Computed values

reaction SiH2Cl2* → SiH2Cl* + Cl* on Co/Si-terminated CoSi(100) precovered with 8.5 Cl per nm², in-plane cell area 1.17 nm²
functional: r2SCAN+rVV10//rev-vdW-DF2
remark: the same calculation in rev-vdW-DF2 missed its lab check on clean surfaces' barriers; the surface itself rearranges; it may split as it lands; the layer rearranges into a higher form than its reference, and a lower one may exist; the slab's lower magnetic state isn't used
activation energy (Ea) relative to the adsorbed reactant state: 2.52 eV

the gas-phase dissociation IrHCl → IrCl + H
functional: ωB97M-V//ωB97X-D3(BJ)
remark: not checked against measurements
dissociation energy at 0 K: 2.83 eV

P21/c Hf0.5Zr0.5O2 with 6.25% of the cations replaced by Lu and 6.25% by Ta, 0 GPa, Hf14Zr14Lu2Ta2O64 quasirandom supercell, single configuration
functional: LDA
remark: not checked against measurements
average ion-clamped dielectric constant ε∞: 5.17

CH4/TiSi(210) (Si termination, lattice parameters b < c < a)
functional: optB88-vdW//rev-vdW-DF2
remark: the same calculation in rev-vdW-DF2 missed its lab check
adsorption energy E_ads (negative = bound): -0.27 eV